According to PBEsol, Mg6Si2NF in Fm-3m, #225 has a speed of sound (longitudinal, polycrystalline) of 7.339 km/s, a transverse sound velocity vt of the polycrystalline aggregate of 4.345 km/s and a θD^el of 574.3 K.
According to Stillinger-Weber (force field), Cd4ZnSTeSe3 in C2, #5 (under uniaxial strain of +1.6% in the [010] direction) has an E(ε) − E(0) of 1.376 meV/atom and a uniaxial stress (tension positive) of 1.026 GPa.